amorphous HfO₂ with 6.7 OH/nm², reaction [C7H7N]H* + Hf(NMe2)4 → [C7H7N]Hf(NMe2)3* + HNMe2 (Hf(NMe2)4 = tetrakis(dimethylamido)hafnium) at a full inhibitor layer of p-toluidine (bound by toluidine + OH* → C7H8N* + H2O; 4.2 per nm²), less one molecule per cell,, supercell area 1.19 nm², p_gas = 10 Pa by transition-state theory on HSE06-D3(BJ)//r2SCAN+rVV10 (remark: not checked against measurements; an unconfirmed saddle; one patch of a glass that a learned potential made; other bonds change too; with estimated vibrations) -> log10 of the net turnover frequency in s⁻¹ at 150 °C, neglecting competing reactions -22.7, log10 of the net turnover frequency in s⁻¹ at 250 °C, neglecting competing reactions -19.6, log10 of the net turnover frequency in s⁻¹ at 350 °C, neglecting competing reactions -17.4
alpha-cristobalite SiO₂(101) with 4.9 surface OCH₃ sites/nm², MoCl5 adsorbed, 1.63 nm² surface unit cell by transition-state theory on rev-vdW-DF2//r2SCAN+rVV10 (remark: not checked against measurements) -> Arrhenius activation energy of molecular desorption at 250 °C 0.50 eV, log10 k_des (k_des in s⁻¹) for desorption of the intact molecule at 150 °C 11.7, log10 k_des (k_des in s⁻¹) for desorption of the intact molecule at 250 °C 12.8
bare TiN(100), reaction [C6H6N]* + SiH3(NSi2H6) → NSi2H6* + [C6H6N]SiH3 at a full inhibitor layer of aniline (bound by aniline → C6H6N* + ½ H2; 4.5 per nm²), 1.78 nm² cell by optB88-vdW//r2SCAN+rVV10 (remark: not checked against measurements; a higher saddle may lie on the way; other bonds change too; the top may be a constrained point on the way into the layer) -> ΔE‡ relative to the separated reactants 2.54 eV
bare tungsten(110), tricarbonyl(cycloheptatriene)molybdenum adsorbed on a full inhibitor layer of 3-hexyne (bound by hexyne → C6H9* + ½ H2; 3.4 per nm²), less one molecule per cell,, supercell area 1.48 nm², p_gas = 10 Pa by transition-state theory on r2SCAN+rVV10 (remark: not checked against measurements; it binds more strongly between the inhibitors; with estimated vibrations) -> log10 of the equilibrium site occupancy (fraction of sites) by the intact molecule at 250 °C, neglecting reactions -7.7